Computed values

[transition-state theory on rev-vdW-DF2//r²SCAN+rVV10 (no better than guessing on published processes)] bare TiN(100) versus amorphous SiO2 with 4.1 OH per nm², initial uptake of dicarbonyl(methylcyclopentadienyl)(nitrosyl)molybdenum after the inhibitor acetylacetone (enol) (100 Pa; a full layer wherever it stays), at 10 Pa precursor (remark: this method missed its lab check on sticking probabilities; first steps on ideal surfaces, not a film's selectivity; one patch of a glass that a learned potential made; the limits are for a further step that takes 1 s or no time; the slab has a lower form; this approach missed its lab check on selectivity; uptake on TiN(100) may be too low): lower limit of log10(uptake rate on TiN(100) / uptake rate on SiO2) at 150 °C = -36.1, lower limit of log10(uptake rate on TiN(100) / uptake rate on SiO2) at 250 °C = -29.6, lower limit of log10(uptake rate on TiN(100) / uptake rate on SiO2) at 350 °C = -25.3, upper limit of lg(R_TiN(100)/R_SiO2) at T = 150 °C = -12.4, upper limit of lg(R_TiN(100)/R_SiO2) at T = 250 °C = -10.5, upper limit of lg(R_TiN(100)/R_SiO2) at T = 350 °C = -9.2